The (001) surface of Mg2TiO4 (space group P4122) was studied in DFT-r2SCAN, where its surface energy equals 1.21 J m-2.

a (113)-oriented Ga2GeTe surface (space group P-4m2) was studied in r²SCAN+rVV10, where its surface energy equals 0.78 J m-2.

The (201) surface of SnSb4O12 (space group Pbcn) was studied in DFT-r2SCAN (remark: may be polar), where its surface energy equals 1.02 J m-2.

Within DFT-r2SCAN, a (310)-oriented TmMn6Al6 surface (space group Imm2) is found to have a surface energy of 1.73 J m-2.

a (101)-oriented Be2Si2As3P surface (space group C2) was studied in DFT-r2SCAN, where its surface energy equals 1.10 J m-2.

Within r²SCAN+rVV10, a (20-21)-oriented WC-type hafnium monosulfide surface (space group P-6m2) is found to have a surface energy of 2.14 J m-2.

The (110) surface of zinc-blende GaN (space group F-43m) was studied in DFT-r2SCAN, where its surface energy equals 2.02 J m-2.

a (110)-oriented wurtzite-derived cadmium germanium nitride surface was studied in DFT-r2SCAN, where its surface energy equals 1.53 J m-2.

a (001)-oriented Rb2BaNb2O7 surface (space group C2/m) was studied in DFT-r2SCAN, where its surface energy equals 0.16 J m-2.

a (010)-oriented LaTe5 surface (space group Cmcm) was studied in r²SCAN+D4, where its surface energy equals 0.14 J m-2.

a (111)-oriented Ca4GeN4 surface (space group C2/c) was studied in DFT-r2SCAN, where its surface energy equals 0.95 J m-2.

Within DFT-r2SCAN, a (0001)-oriented Mn2InCr3Se8 surface (space group R-3m) (remark: may be polar) is found to have a surface energy of 0.55 J m-2.

The (11-21) surface of Fe3C (space group P6322) was studied in DFT-r2SCAN, where its surface energy equals 2.20 J m-2.

Within r²SCAN+rVV10, the (111) surface of NiIr3 (space group I4/mmm) is found to have a surface energy of 3.12 J m-2.

Within r²SCAN+D4, a (22-1)-oriented Ge5Te6 surface (space group C2/m) is found to have a surface energy of 0.32 J m-2.

The (211) surface of Ti3Cu2O (space group P4132) was studied in DFT-r2SCAN, where its surface energy equals 2.04 J m-2.

a (11-2)-oriented Zr2RhCu surface (space group P2_1/m) was studied in r²SCAN+rVV10, where its surface energy equals 1.95 J m-2.

Within DFT-r2SCAN, a (210)-oriented Ca6ZrS8 surface (space group Fm-3m) is found to have a surface energy of 0.79 J m-2.

a (105)-oriented ThCr2Si2-type LaCo2P2 surface was studied in DFT-r2SCAN, where its surface energy equals 1.22 J m-2.

Within DFT-r2SCAN, a (100)-oriented NaFe4As12 surface (space group Im-3) is found to have a surface energy of 0.87 J m-2.

Within r²SCAN+rVV10, the (2-1-13) surface of Hf2Te3 (space group R-3) is found to have a surface energy of 0.69 J m-2.

The (331) surface of pyrochlore Y2Hf2O7 (space group Fd-3m) was studied in DFT-r2SCAN, where its surface energy equals 1.31 J m-2.

a (010)-oriented ScAg3 surface (space group Pmmn) was studied in DFT-r2SCAN, where its surface energy equals 1.24 J m-2.

Within r²SCAN+rVV10, a (310)-oriented tin selenide surface (space group I4mm) (remark: perhaps lowered by a distortion) is found to have a surface energy of 0.33 J m-2.

Within DFT-r2SCAN, the (211) surface of DyGa3 (space group Pm-3m) is found to have a surface energy of 0.75 J m-2.

a (112)-oriented ZrTiCo surface (space group Pnma) (ISPIN = 1) was studied in DFT-r2SCAN, where its surface energy equals 2.05 J m-2.

Within DFT-r2SCAN, the (31-2) surface of Y3Hf2N4 (space group C2/m) is found to have a surface energy of 1.28 J m-2.

Within DFT-r2SCAN, a (151)-oriented Hf2CuGe4 surface (space group Cmcm) is found to have a surface energy of 1.48 J m-2.

The (2-1-13) surface of Hf6C (space group R-3) was studied in DFT-r2SCAN, where its surface energy equals 2.00 J m-2.

a (110)-oriented Ca3BN3 surface (space group P4/mmm) was studied in DFT-r2SCAN, where its surface energy equals 0.69 J m-2.

Within DFT-r2SCAN, a (023)-oriented Zr4InC2 surface (space group Cmcm) is found to have a surface energy of 1.77 J m-2.

Within DFT-r2SCAN, a (201)-oriented scandium dioxide surface (space group C2/m) is found to have a surface energy of 1.07 J m-2.